{"compound": "SiO₂ (amorphous, surface OH: 4.1 nm⁻²)", "system": "band of the O-C stretch of CH3 bonded to O (mixed with the Si-O stretch of O bonded to Hf and Si; the 3rd highest in wavenumber of 3 such; 2 modes per cell) at the reacting site before the step O-H* + O-Hf(OMe)3* → (O)2Hf(OMe)2* + MeOH (earlier: Hf(OMe)4 monomer binds at O-H and loses OMe as MeOH), 1.5 nm² supercell", "method": "rev-vdW-DF2", "remark": "one small patch, and a learned potential made the glass", "average interatomic distance in the bonds that stretch [angstrom]": 1.432}